DFT results

compound & symmetry & case & theory & remark & result & measured \\
\hline
Y$_{2}$Re$_{2}$Al & Cmce & - & DFT-r2SCAN & - & crystal density 8.95 g/cm^3; cohesive energy (E$_{coh}$) 5.53 eV/atom; total density of states (TDOS) at E$_{F}$ 0.465 per eV per atom & - \\
In(SO$_{4}$)(OH) & Cc & - & DFT-r2SCAN & - & formation energy from the elements -1.55 eV/atom & - \\
Na$_{4}$V$_{2}$O$_{7}$ & C2 & - & DFT-HSE06 & - & theoretical energy gap 5.20 eV & - \\
Li2SO4·H2O & P21 & - & DFT-r2SCAN & - & crystal density 2.08 g/cm^3; decomposition energy (negative if stable) -2 meV per atom; cohesive energy (E$_{coh}$) 4.24 eV/atom & density 2.06 g/cm³ (given as specific gravity) \\
NaCaSb & F$\bar{4}$3m & interstitial H atom & r²SCAN+rVV10, against HSE06's band edges & - & donor depth below E$_{c}$ 1.04 eV; H$_{i}$ acceptor level above the VBM 1.16 eV; deepest defect level measured from the nearest band edge 1.04 eV & - \\
HfO$_{2}$:Sr with a 3-fold V$_{O}$ beside the dopant (Δμ(O) = −4 eV) & - & - & r²SCAN (Freysoldt) & Fermi level 2 eV below the conduction edge & E^f 2.82 eV & - \\
LaAlF$_{6}$ & R$\bar{3}$ & compare: mixture & BEEF-vdW & - & energy of formation ΔE$_{f}$ at the BEEF-vdW level -3.909 eV/atom; standard deviation σ$_{BEEF}$ of the formation energy E$_{f}$ 0.300 eV/atom; ensemble error estimate for the energy with respect to the mixture of competing phases 13 meV per atom; proportion of ensemble members predicting it to be more stable than the competing-phase mixture 0.0 % & - \\
LaCu$_{2}$Si$_{2}$ & I4/mmm & - & DFT-r2SCAN & - & volume 17.0 Å³/atom & - \\
Hf$_{2}$ReAl & Fm$\bar{3}$m & (210) face & r²SCAN+rVV10 & - & surface energy σ 2.54 J/m^2 & - \\
Cs2PtH4 & P42/mnm & - & r²SCAN+rVV10 & - & crystal density 4.77 g/cm^3; decomposition energy (negative if stable) -36 meV per atom; cohesive energy (E$_{coh}$) 2.91 eV/atom & - \\
BeSi$_{2}$O$_{5}$ & Ccc2 & - & DD-r²SCANH & - & difference between the lowest direct and fundamental band gaps (E$_{dir}$ − E$_{g}$) in DD-r2SCANH 0.40 eV & - \\
MoO2Cl2 & Cc & - & r²SCAN+D4 & - & magnetization M 0.00 Bohr magnetons per atom & - \\